First-principles data

When a sheet of NbWS2Te2 (space group Cm) (1 layer) is calculated with r2SCAN+D3(BJ), the formation energy from the elements is -0.62 eV per atom.
When Ti₂CrCN₂ (space group I4mm, No. 107) is calculated with optB86b-vdW (remark: not the ground state; doubtful: it includes the strain energy of another functional's geometry), the formation energy from the elements is -1.21 eV per atom.
When Sr3Ta2O8 (space group R-3m) is calculated with SevenNet-0 (machine-learned potential), the formation energy from the elements is -3.00 eV per atom.
When La4Al3InO4 (space group I4mm) is calculated with N12, the formation energy from the elements is -1.94 eV per atom.